First-principles data

Task: estimate the r2SCAN+rVV10 result for CsSc3O2N2 (P21/m).
Answer: calculated least direct gap 0.62 eV

Q: What does r2SCAN+U give for Ba4CuTi3O12 (C2/m)?
A: The calculated least direct gap is 0.74 eV.

Task: estimate the hybrid DFT (HSE06) result for ZnSiN2 (P-4m2).
Answer: calculated least direct gap 4.12 eV, density 4.95 g/cm³ and energy above competing phases 108 meV/atom

Task: estimate the hybrid DFT (HSE06) result for KTaMo2Se6 (P-62m).
Answer: calculated least direct gap 1.35 eV and calculated band gap with spin-orbit coupling 1.20 eV

Q: What does hybrid DFT (HSE06) give for LaY(BO3)2 (Pmc21)?
A: The calculated least direct gap is 6.15 eV.

Q: What does hybrid DFT (HSE06) give for NaSiBO4 (I-4)?
A: The calculated least direct gap is 7.97 eV.

Q: What does hybrid DFT (HSE06) give for Ti4SnO10 (P-1)?
A: The calculated least direct gap is 3.45 eV.

Task: estimate the hybrid DFT (HSE06) result for RbGa4O(OH)3F8 (P1).
Answer: calculated least direct gap 4.93 eV and calculated band gap with spin-orbit coupling 4.83 eV